DFT results

MVS predicts that Al4GaN4As (I-4m2) (+3% uniaxial strain along [001], other dimensions held) (remark: doubtful) has a spectral reflectance at 589 nm of 5.999 %, a real part of the complex refractive index at 589 nm of 1.617 and an optical constant k at λ = 589 nm of 0.180. PET-OMat-S (machine-learned potential) predicts that Ta₃Ni₄ (I4/mmm) has an E_f of -0.28 eV per atom. r²SCAN gives Ni2Cu3 (Immm) (-1% biaxial strain in the (100) plane) (remark: doubtful) an atomic volume of 10.9 Å³/atom. PET-OMat-S (machine-learned potential) predicts that CrTi₂SiC₄ (P3m1) has a lowest Γ-point phonon frequency excluding acoustic modes (imaginary reported as negative) of 107.9 cm^-1. r²SCAN gives Au₂Ag₃ (R3̄m) an atomic volume of 17.4 Å³/atom. PET-OMAD-S (machine-learned potential) gives Ta₇Ag₆ (R3̄m) a lowest Γ-point phonon frequency excluding acoustic modes (imaginary reported as negative) of 52.40 cm^-1. r2SCAN+D3(BJ) predicts that ZnGa₂SiO₆ (P6̄m2) has a unit-cell edge length a of 3.126 angstrom, a length of lattice vector c of 12.21 angstrom, a mass density of 5.286 g/cm³, an average nearest-neighbor distance of 1.810 angstrom, a shortest bond length from Zn to its first coordination sphere of 1.805 angstrom and a maximum first-shell bond length around zinc of 1.805 angstrom. GGA-PBEsol gives Pb2STe (R3m) a hole conductivity effective mass (directional harmonic mean) of 0.116 m_e. GGA-PBEsol gives Cd₃SbCl₃ (Pm) a m_e* of 0.18 m_e. r2SCAN+rVV10 predicts that VSn2PtSe8 (P3m1) (+0.8% uniaxial strain along [0001]) has a net spin moment of 0.10 μB/atom. r²SCAN gives Mg4La4BiAs3O2 (Amm2) an E_f of -1.61 eV per atom. PET-OMAD-S (machine-learned potential) predicts that NbCu₃ (Fm3̄m) has a lowest Γ-point phonon frequency excluding acoustic modes (imaginary reported as negative) of 166.4 cm^-1. LMBJ gives CO₂-III (under 6 GPa) a m_e* of 1.47 m_e. GGA-PBEsol gives Mg2TaN3 (C2/c) a m_e* of 0.57 m_e. vdW-DF2 gives CdTe (P6₃/mmc) (under 4 GPa) a Fermi-surface average of v_F of 2.834 10⁵ m/s. optB88-vdW gives Al₈N₄AsP₃ (Cm) (remark: doubtful: it includes the strain energy of another functional's geometry) an E_f of -0.96 eV per atom. rev-vdW-DF2 gives Sb2Se2Te (R3m) (+1.2% shear strain between [11-20] and [0001]) (remark: doubtful) a hole conductivity effective mass (directional harmonic mean) of 0.153 m_e. PET-MAD-S 1.6 (machine-learned potential) gives CaAu₄P₂ (Cmmm) an atomic volume of 18.5 Å³/atom. r²SCAN predicts that CdHg₃S₄ (R3m) (uniaxially strained by +0.8% along [11̄00]) has an atomic volume of 26.0 Å³/atom. vdW-DF-cx gives Zr₂AuAl₃ (R3̄m) an atomic volume of 17.6 Å³/atom. r²SCAN gives La₄Ni₆Pt₂SiGe₇ (I4̄2m) an incompressibility of 126 GPa. GGA-PBEsol predicts that Ti2AlC MAX phase (P63/mmc) (+3% biaxial strain in the (10-10) plane) has a density of states within about 0.2 eV of the Fermi energy of 0.350 states/eV per atom, an E(ε) − E(0) of 24.40 meV/atom and a direction-averaged in-plane stress σ_ip (positive for tension) of 8.991 GPa. ωB97X gives LiCdBr3 (C2/m) a calculated band gap E_g of 8.68 eV. r²SCAN gives monoclinic In₂Ge₂O₇ (strained +4.5% in shear between [001] and [010]) a calculated minimum direct band gap of 2.656 eV. When unstrained In2Ge2O7 (C2/m) is measured, the band gap is 4.43 eV.